Compound  Symmetry  Functional  Result
SrNp4O12  C2/m  DFT (r2SCAN)  total m_s (with SOC) 3.62 μB per formula unit
CsRb2Tl3F6  C2/m  DFT (r2SCAN)  modulus of the rubidium nuclear quadrupole coupling e²Qq/h 10.4 MHz; frequency of the uppermost Rb NQR line 5.19 MHz
Cs6SI2Br2  C2/m  r2SCAN+rVV10  bromine 4p occupation number per atom 5.8; VBM-referenced center of mass of the occupied Br 4p partial DOS -2.63 eV
Ti-Zn-Ga compound Ti₄ZnGa₃  Fmmm  DFT (r2SCAN)  stiffness coefficient c11 195 GPa; stiffness coefficient c12 106 GPa; stiffness coefficient c13 78.5 GPa; stiffness coefficient c22 173 GPa; stiffness coefficient c23 104 GPa; stiffness coefficient c33 198 GPa